With r2SCAN+rVV10, we obtain for a freestanding (11-20)-oriented α-Ga2O3 (corundum structure, R-3c) film 10 cation layers thick (indexed on a 5.0 × 5.0 × 13.4 Å cell, bare) (remark: not checked against measurements; the k-mesh can miss a band edge) an ionisation energy (mean of both faces) of 7.44 eV, an electron affinity (mean of both faces) of 4.95 eV and a theoretical band gap (counting any surface states) of 2.5 eV.